compound	symmetry	case	method	remark	result
ordered Mg0.375Cd0.25Zn0.375S	Pm, No. 6	Se on the S site (Se_S) (site 6 of 8), 1 out of 16	HSE06 hybrid DFT	-	theoretical widest band gap in the vicinity of the Fermi level 2.926 eV; theoretical highest occupied to lowest unoccupied eigenvalue gap 2.926 eV
Ga2 S2 Te1	I4_1md, No. 109	-	HSE06 hybrid DFT	-	theoretical widest band gap in the vicinity of the Fermi level 3.055 eV; theoretical highest occupied to lowest unoccupied eigenvalue gap 3.055 eV
In4Ga4P7As	Cm	-	LAK	-	theoretical widest band gap in the vicinity of the Fermi level 1.453 eV; theoretical highest occupied to lowest unoccupied eigenvalue gap 1.453 eV
Ba1 C1 I1 N1 O1	Pnma, No. 62	-	vdW-DF2	-	theoretical widest band gap in the vicinity of the Fermi level 4.324 eV; theoretical highest occupied to lowest unoccupied eigenvalue gap 4.324 eV
Au1 Br3 Rb4	Cmmm, No. 65	neutral Au vacancy (V_Au), 32-atom host supercell	r²SCAN+rVV10	-	theoretical widest band gap in the vicinity of the Fermi level 2.999 eV; theoretical highest occupied to lowest unoccupied eigenvalue gap 0.559 eV
Fe1 Ni2 O6 Ta1	R3, No. 146	-	r²SCAN+rVV10	-	theoretical widest band gap in the vicinity of the Fermi level 1.493 eV; theoretical highest occupied to lowest unoccupied eigenvalue gap 1.493 eV
F4 K2 O2 Ru1	C2/m, No. 12	N on the O site (N_O), 1 out of 8	HSE06 hybrid DFT	doubtful: the cell isn't fully relaxed	theoretical widest band gap in the vicinity of the Fermi level 2.402 eV; theoretical highest occupied to lowest unoccupied eigenvalue gap 2.402 eV; total spin moment ms of the cell 1 μB; maximum site-projected spin moment 0.333 μB
Cu1 O7 P2 Zn1	C2, No. 5	neutral P vacancy (V_P), 33-atom host supercell	r2SCAN meta-GGA	-	theoretical widest band gap in the vicinity of the Fermi level 2.859 eV; theoretical highest occupied to lowest unoccupied eigenvalue gap 0.343 eV